HfCl4 adsorbed on a full inhibitor layer of bis(dimethylamino)dimethylsilane (bound by SiMe2(NMe2)2 + H* → SiC4H12N* + C2H7N; 2.0 per nm²) on a-TiO<sub>2</sub> with a surface OH coverage of 4.1 per nm² (1.46 nm² slab cell, gas phase at 10 Pa) was studied in transition-state theory on optB88-vdW//r2SCAN+rVV10 (remark: not checked against measurements; one patch of a glass that a learned potential made; with estimated vibrations), where its log10 of the equilibrium site occupancy (fraction of sites) by the intact molecule at 250 °C, neglecting reactions equals -2.0. A Ga atom (with a share of the trapped electrons; neighbours O at 1.93, 2.02 and 2.05 Å; nearest metal Zn at 2.47 Å; 1.67 Å from the defect) at an O vacancy holding one H (charge -1; as H on metal; the missing O was bonded to 2 Ga and 1 Zn; nearest metals Zn at 1.5 Å, Ga at 1.7 Å, Ga at 2.1 Å, In at 3.3 Å and In at 3.8 Å) in low-density amorphous InGaZnO<sub>4</sub> (5.24 g/cm³) was studied in r2SCAN ΔSCF (remark: not checked against measurements; a learned potential made the glass; metals trap two of the electrons, and in HSE06 such forms are almost never as stable as charge +1; without the cell's charged background, about 0.2 eV higher per unit of positive charge), where its Ga 2p core-level binding energy shift relative to the Ga average in the defect-free film equals -0.48 eV. Within HSE06-D3(BJ)//r2SCAN+rVV10, the etch step (*O)3Si(OH) + HCl(g) → (*O)3SiCl + H2O(g) (HCl replacing OH) on amorphous SiO<sub>2</sub> terminated with free OH groups at 1.4 per nm² (initial coordination shell of the reacting Si: 4 O at 1.62, 1.64, 1.64 and 1.66 Å, scissile bond 1.62 Å, supercell area 1.45 nm²) (remark: r2SCAN+rVV10 missed its lab check on barriers; one patch of a glass that a learned potential made; one site of one small amorphous model; other bonds change too; the surface is metastable, as it has a lower form) is found to have a reaction barrier measured from the adsorbed initial state of 1.20 eV, an E(TS) − E(separated reactants) of 0.81 eV and an E<sub>a</sub>,rev (from adsorbed products) of 1.06 eV. the gas-phase silylation Ru(CH3)Cp(CO)2 + SiH4 → Ru(SiH3)Cp(CO)2 + CH4 was studied in transition-state theory with Eckart tunneling on PW6B95-D3(BJ)//ωB97X-D3(BJ) (remark: not checked against measurements; part of the path wasn't followed, so the barrier may be higher), where its log₁₀[k<sub>∞</sub>(100 °C)/(cm³ molec⁻¹ s⁻¹)] equals -34.5, its log₁₀[k<sub>∞</sub>(200 °C)/(cm³ molec⁻¹ s⁻¹)] equals -29.9, its log₁₀[k<sub>∞</sub>(300 °C)/(cm³ molec⁻¹ s⁻¹)] equals -26.9 and its log₁₀[k<sub>∞</sub>(400 °C)/(cm³ molec⁻¹ s⁻¹)] equals -24.7. the reaction BF* → B* + F* on Mo(110) precovered with 23.2 B per nm² (1.12 nm² cell) was studied in optB88-vdW//rev-vdW-DF2 (remark: not checked against measurements), where its reaction energy with each species adsorbed separately equals -0.02 eV. Al replacing Si at the (011) twin boundary of C54-type TiSi<sub>2</sub> (3.53 at./nm² of solute, a < b < c) was studied in r2SCAN + Landauer transport (remark: this method missed its lab check on pure metals' clean boundaries; the solute hardly binds there; the solute's site lies off the boundary plane; may not be converged), where its impurity-induced excess boundary resistance (resistance × area) equals 0.138 fΩ m², its area-normalized resistance equals 0.964 fΩ m², its mean electron reflectivity equals 37.1 % and its area-normalized Landauer conductance equals 0.3846 ×10¹⁵ S/m². The reaction O-H* + Hf(MeCp)2Me(OMe) → O-Hf(MeCp)2Me* + MeOH (Hf(MeCp)2Me(OMe) = methoxo(methyl)bis(methylcyclopentadienyl)hafnium) at a full inhibitor layer of butylphosphonic acid (bound by BuPO3H2 + OH* → PC4H10O3* + H2O; 3.3 per nm²), less one molecule per cell, on amorphous HfO2 with 6.7 OH per nm² (1.19 nm² cell, gas at 10 Pa) was studied in transition-state theory on r2SCAN+rVV10 (remark: not checked against measurements; from a constrained structure, not a true saddle; one patch of a glass that a learned potential made; with estimated vibrations), where its log10 of the frequency factor for reaction of the adsorbed molecule in s⁻¹ at 250 °C equals 10.8 and its log10 of the forward rate constant from the adsorbed state (s⁻¹) at 250 °C equals 0.2. the reaction Zn(C2H5)* + H* → Zn* + C2H6* on Ni(111) was studied in RPBE//rev-vdW-DF2, where its ΔE‡ from the separately adsorbed reactants equals 1.62 eV. wurtzite-structure Al<sub>0.83</sub>Sc<sub>0.17</sub>N with 2.08% of its cation sites occupied by La (zero stress, one Al<sub>39</sub>Sc<sub>8</sub>LaN<sub>48</sub> special quasirandom structure (SQS), single-domain) was studied in r²SCAN (remark: not checked against measurements), where its elastic constant C<sub>11</sub> equals 334 GPa, its elastic constant C<sub>12</sub> equals 140 GPa, its elastic constant C<sub>13</sub> equals 121 GPa, its elastic constant C<sub>33</sub> equals 281 GPa and its elastic constant C<sub>44</sub> equals 101 GPa. An O atom (bonded to 2 Al at 1.66 to 1.67 Å with an angle of 167°; 4.7 Å into the amorphous Al2O3 from the interface) in a stack of Al<sub>2</sub>O<sub>3</sub> on arsenic-terminated (001) GaAs was studied in r2SCAN ΔSCF on HSE06 geometries (remark: atoms' shifts narrowly missed their lab check; one small model of the interface), where its ΔBE(O 1s) vs. the amorphous Al<sub>2</sub>O<sub>3</sub> interior mean equals -1.05 eV. a Ge dangling bond (backed by three Ge) near the interface of GeO2 on Ge(001) (0.9 Å into the Ge from interface 1, total charge 0, reaction: Ge-H + H2O → Ge-OH + H2) was studied in HISS (remark: one path at one site in one model; not checked against measurements), where its activation barrier in the forward direction equals 1.93 eV. SiH4 adsorbed on bare In0.5Ga0.5As(110) (coverage 0.69 per nm², intact) was studied in ωB97M-V//r2SCAN+rVV10 (remark: the same calculation in r2SCAN+rVV10 missed its lab check; the alloy is an ordered stand-in), where its E<sub>ad</sub> (negative values indicate attraction to the surface) equals -0.40 eV. Within HSE06 on r2SCAN+rVV10 geometries, polar o-HfO<sub>2</sub> with 3.12% of the cations replaced by Mg and 1.56% of the O sites left vacant as compensation (polar-phase (001) in-plane lattice, ε<sub>∥</sub> = -2%, this phase in its lowest-energy epitaxial orientation, single quasirandom Hf<sub>31</sub>MgO<sub>63</sub> supercell) (remark: not checked against measurements) is found to have a top of the occupied states relative to that of the polar orthorhombic Pca2_1 film, anion-aligned of -0.06 eV and a CBO with respect to the polar Pca21 film, aligned at the anions of -0.04 eV. An O atom (bonded to 3 In and 1 Zn; 2.84 Å from the defect) at an O vacancy (charge +2; the missing O was bonded to 4 In; nearest metals In at 2.3 Å, In at 2.3 Å, In at 2.5 Å, In at 2.6 Å and Ga at 3.7 Å) in amorphous multicomponent oxide with In, Ga and Zn cations in a mole ratio of 4:1:1 was studied in LAK on r2SCAN geometries (remark: such values missed their lab check; a learned potential made the glass), where its nuclear quadrupole coupling constant C_Q of ¹⁷O equals 1.82 MHz. Within DD-RSH-CAM, Cu on Si's site in zinc-blende GeSi (F-43m) (remark: a lower state may be missing; this method missed its lab check on levels) is found to have a zero-phonon transition energy for electron capture by the q = 0 defect of 0.64 eV, a relaxation energy for electron capture in charge state 0 of 0.14 eV, a mean phonon energy of the q → q − 1 electron-capture transition with q = 0 of 28 meV, a lower limit of the Huang-Rhys parameter for electron capture at q = 0 of 5.0, a classical energy barrier to non-radiative electron capture by the defect in charge state 0 of 0.43 eV and a peak emission energy E<sub>em</sub> for electron capture at charge 0 (if radiative) of 0.50 eV. Within r2SCAN + Boltzmann transport with a constant mean free path, LaPdIn<sub>2</sub> (Cmcm) (r2SCAN-relaxed structure, a < c < b) (remark: this method missed its lab check) is found to have an apparent carrier concentration from the magnitude of the mean Hall coefficient at 295 K of 3.96 ×10²² cm⁻³ and a μ<sub>H</sub>/λ at 295 K (mean free path λ in nm) of 0.889 cm2/V·s.